DFT results

Compound  Space group  Method  Result
MgRhSn2  Cmcm  r²SCAN  interband ε$_{2}$ at 0.5 eV 36; interband ε$_{2}$ at 0.75 eV 24; interband ε$_{2}$ at 1 eV 18; interband ε$_{2}$ at 1.25 eV 23; interband ε$_{2}$ at 1.5 eV 27; interband ε$_{2}$ at 2 eV 23
monoclinic Co$_{3}$IrSe$_{8}$  C2/m, monoclinic  r2SCAN+rVV10  interband ε$_{2}$ at 3 eV 10; interband ε$_{2}$ at 5 eV 5.9
Pd3AuB  C2/m  r²SCAN  interband ε$_{2}$ at 3 eV 8.5; interband ε$_{2}$ at 5 eV 7.2
tetragonal CaSn$_{2}$Ge  P4/mmm, tetragonal  r²SCAN  interband ε$_{2}$ at 3 eV 6.7; interband ε$_{2}$ at 5 eV 4.7
rhombohedral Ag$_{6}$Ga$_{2}$Al$_{3}$  R$\bar{3}$m, rhombohedral  r²SCAN  interband ε$_{2}$ at 0.5 eV 111; interband ε$_{2}$ at 0.75 eV 72; interband ε$_{2}$ at 1 eV 39; interband ε$_{2}$ at 1.25 eV 29; interband ε$_{2}$ at 1.5 eV 21; interband ε$_{2}$ at 2 eV 17
tetragonal TiVMnFe  P4mm, tetragonal  r²SCAN  interband ε$_{2}$ at 0.5 eV 51; interband ε$_{2}$ at 0.75 eV 46; interband ε$_{2}$ at 1 eV 31; interband ε$_{2}$ at 1.25 eV 26; interband ε$_{2}$ at 1.5 eV 23; interband ε$_{2}$ at 2 eV 18
tetragonal Ba$_{2}$Au$_{4}$InGa$_{3}$  P$\bar{4}$m2, tetragonal  r²SCAN  interband ε$_{2}$ at 0.5 eV 79; interband ε$_{2}$ at 0.75 eV 31; interband ε$_{2}$ at 1 eV 26; interband ε$_{2}$ at 1.25 eV 27; interband ε$_{2}$ at 1.5 eV 30; interband ε$_{2}$ at 2 eV 20
tetragonal Ti$_{11}$Sb$_{5}$  I422, tetragonal  r²SCAN  interband ε$_{2}$ at 3 eV 13; interband ε$_{2}$ at 5 eV 8.5
tetragonal Ti$_{2}$TaBi  P4/mmm, tetragonal  r²SCAN  interband ε$_{2}$ at 3 eV 18; interband ε$_{2}$ at 5 eV 16
tetragonal LaMg$_{2}$Sn$_{2}$  P4/mmm, tetragonal  r²SCAN  interband ε$_{2}$ at 3 eV 14; interband ε$_{2}$ at 5 eV 7.0
tetragonal Ca$_{2}$Pd$_{4}$AgSb$_{3}$  P$\bar{4}$m2, tetragonal  r²SCAN  interband ε$_{2}$ at 0.5 eV 56; interband ε$_{2}$ at 0.75 eV 29; interband ε$_{2}$ at 1 eV 22; interband ε$_{2}$ at 1.25 eV 18; interband ε$_{2}$ at 1.5 eV 16; interband ε$_{2}$ at 2 eV 8.8
cubic YAgPd$_{6}$O$_{8}$  Pm$\bar{3}$, cubic  r²SCAN  interband ε$_{2}$ at 3 eV 9.6; interband ε$_{2}$ at 5 eV 3.4
tetragonal FeRuIr$_{2}$  P4/mmm, tetragonal  r²SCAN  interband ε$_{2}$ at 3 eV 23; interband ε$_{2}$ at 5 eV 7.8
RbHgSb  P63/mmc  r2SCAN+rVV10  interband ε$_{2}$ at 0.5 eV 11; interband ε$_{2}$ at 0.75 eV 8.3; interband ε$_{2}$ at 1 eV 8.5; interband ε$_{2}$ at 1.25 eV 6.6; interband ε$_{2}$ at 1.5 eV 5.7; interband ε$_{2}$ at 2 eV 6.2
tetragonal Y$_{4}$CuAg  P4/mmm, tetragonal  r²SCAN  interband ε$_{2}$ at 0.5 eV 68; interband ε$_{2}$ at 0.75 eV 42; interband ε$_{2}$ at 1 eV 39; interband ε$_{2}$ at 1.25 eV 25; interband ε$_{2}$ at 1.5 eV 20; interband ε$_{2}$ at 2 eV 12
SrNi5As3  Cmcm  r²SCAN  interband ε$_{2}$ at 3 eV 7.5; interband ε$_{2}$ at 5 eV 7.2
NiPtBi  P-3m1  r2SCAN+rVV10  interband ε$_{2}$ at 0.5 eV 76; interband ε$_{2}$ at 0.75 eV 64; interband ε$_{2}$ at 1 eV 50; interband ε$_{2}$ at 1.25 eV 42; interband ε$_{2}$ at 1.5 eV 30; interband ε$_{2}$ at 2 eV 21
orthorhombic Ba$_{3}$GaGe$_{3}$  Imm2, orthorhombic  r²SCAN  interband ε$_{2}$ at 0.5 eV 22; interband ε$_{2}$ at 0.75 eV 18; interband ε$_{2}$ at 1 eV 13; interband ε$_{2}$ at 1.25 eV 10; interband ε$_{2}$ at 1.5 eV 9.4; interband ε$_{2}$ at 2 eV 11
rhombohedral Hf$_{2}$InN  R3m, rhombohedral  r²SCAN  interband ε$_{2}$ at 3 eV 15; interband ε$_{2}$ at 5 eV 7.3
YNiZn  P-62m  r²SCAN  interband ε$_{2}$ at 3 eV 12; interband ε$_{2}$ at 5 eV 5.6
tetragonal LaScPt$_{2}$Cu  I$\bar{4}$m2, tetragonal  r²SCAN  interband ε$_{2}$ at 0.5 eV 89; interband ε$_{2}$ at 0.75 eV 43; interband ε$_{2}$ at 1 eV 33; interband ε$_{2}$ at 1.25 eV 22; interband ε$_{2}$ at 1.5 eV 15; interband ε$_{2}$ at 2 eV 14
rhombohedral SrIr$_{2}$CuGa$_{4}$  R$\bar{3}$m, rhombohedral  r²SCAN  interband ε$_{2}$ at 0.5 eV 64; interband ε$_{2}$ at 0.75 eV 44; interband ε$_{2}$ at 1 eV 34; interband ε$_{2}$ at 1.25 eV 26; interband ε$_{2}$ at 1.5 eV 19; interband ε$_{2}$ at 2 eV 13
hexagonal MoCo$_{5}$  P$\bar{6}$2m, hexagonal  r²SCAN  interband ε$_{2}$ at 0.5 eV 94; interband ε$_{2}$ at 0.75 eV 49; interband ε$_{2}$ at 1 eV 37; interband ε$_{2}$ at 1.25 eV 43; interband ε$_{2}$ at 1.5 eV 42; interband ε$_{2}$ at 2 eV 37
rhombohedral Au$_{2}$BiAs  R$\bar{3}$m, rhombohedral  r²SCAN  interband ε$_{2}$ at 3 eV 9.7; interband ε$_{2}$ at 5 eV 4.2
Mg8Pt2Si  Immm  r²SCAN  interband ε$_{2}$ at 0.5 eV 59; interband ε$_{2}$ at 0.75 eV 40; interband ε$_{2}$ at 1 eV 34; interband ε$_{2}$ at 1.25 eV 29; interband ε$_{2}$ at 1.5 eV 22; interband ε$_{2}$ at 2 eV 16
hexagonal Pd$_{2}$Cu  P6$_{3}$/mmc, hexagonal  r²SCAN  interband ε$_{2}$ at 3 eV 11; interband ε$_{2}$ at 5 eV 5.3
hexagonal U$_{2}$Ga$_{3}$Al  P6$_{3}$/mmc, hexagonal  r²SCAN  interband ε$_{2}$ at 0.5 eV 61; interband ε$_{2}$ at 0.75 eV 62; interband ε$_{2}$ at 1 eV 54; interband ε$_{2}$ at 1.25 eV 47; interband ε$_{2}$ at 1.5 eV 32; interband ε$_{2}$ at 2 eV 31
tetragonal BaPd$_{2}$SnSe$_{4}$  I$\bar{4}$2m, tetragonal  r2SCAN+rVV10  interband ε$_{2}$ at 3 eV 5.6; interband ε$_{2}$ at 5 eV 7.6
tetragonal BaNi$_{6}$P$_{2}$  P4/mmm, tetragonal  r²SCAN  interband ε$_{2}$ at 0.5 eV 60; interband ε$_{2}$ at 0.75 eV 51; interband ε$_{2}$ at 1 eV 45; interband ε$_{2}$ at 1.25 eV 29; interband ε$_{2}$ at 1.5 eV 19; interband ε$_{2}$ at 2 eV 15
orthorhombic LaPd$_{3}$Ge  Cmcm, orthorhombic  r²SCAN  interband ε$_{2}$ at 0.5 eV 46; interband ε$_{2}$ at 0.75 eV 34; interband ε$_{2}$ at 1 eV 24; interband ε$_{2}$ at 1.25 eV 27; interband ε$_{2}$ at 1.5 eV 27; interband ε$_{2}$ at 2 eV 16
hexagonal Sc$_{6}$ZnSb$_{2}$  P$\bar{6}$2m, hexagonal  r²SCAN  interband ε$_{2}$ at 0.5 eV 24; interband ε$_{2}$ at 0.75 eV 21; interband ε$_{2}$ at 1 eV 24; interband ε$_{2}$ at 1.25 eV 20; interband ε$_{2}$ at 1.5 eV 25; interband ε$_{2}$ at 2 eV 13
rhombohedral BaMo$_{2}$(PO$_{4}$)$_{3}$  R$\bar{3}$c, rhombohedral  r2SCAN+U  interband ε$_{2}$ at 3 eV 0.38; interband ε$_{2}$ at 5 eV 0.19